DD-PBE0 predicts that an O vacancy holding two H in amorphous InGaZnO4 (cooled at 270 K/ps) (remark: a learned potential made the glass; not checked against measurements) has a standard deviation of the (+2/0) charge transition level over sites of 0.13 eV and a standard deviation over sites of the transition level ε(+2/0), including any exothermic hop at each charge of 0.12 eV.